DD-PBE0 run on nitrogen-on-oxygen substitutional defect in InGaZnO4 (amorphous, low density, 5.53 g/cm³), original local environment of the O site: 2 Zn at 2.07 and 2.17 Å, 2 In at 2.09 and 2.15 Å (remark: a learned potential made the glass; not checked against measurements, and a related check on crystals missed; a single hole may be bound too weakly; one site in one model) finished: charge-state transition level (+1/0) under the CBM = 1.79 eV, charge-state transition level (0/-1) under the CBM = 0.92 eV, charge-state transition level (+1/0) referenced to the VBM = 1.74 eV, charge-state transition level (0/-1) referenced to the VBM = 2.62 eV